Calculated properties

the reaction CCHCH2CHCCH2CH2CHO* + O* → CCHCH2CHCCH2CH2CO* + OH* on Ir(111) / rev-vdW-DF2 / C-H distance in the transition state (breaking bond): 1.27 Å / H-O distance in the transition state (forming bond): 1.39 Å / magnitude of the transition state's imaginary frequency (rigid slab): 1010 cm-1 / net Bader charge on the adsorbate in the transition state: -1.42 e / zero-point correction to the forward barrier: -0.16 eV